Simulation summary

formula & symmetry & functional & cell volume per atom [Å³ per atom] \\
\hline
trigonal Nb3TiC2P2 & No. 156 & r2SCAN & 13.4 \\
trigonal SnZrScC & No. 164 & r2SCAN & 18.2 \\
monoclinic Pb2Mg2Rb3Cs & No. 6 & r2SCAN & 45.5 \\
monoclinic Sn2RhCoTa2 & No. 6 & r2SCAN & 18.4 \\
orthorhombic Ga2Ti & No. 65 & r2SCAN & 15.4 \\
Sr5Mg4Ag & P4/mmm & r2SCAN & 35.3 \\
monoclinic PaAcSr2Sb4 & No. 10 & r2SCAN+rVV10 & 35.6 \\
orthorhombic TiCs2P2 & No. 72 & r2SCAN+rVV10 & 34.4 \\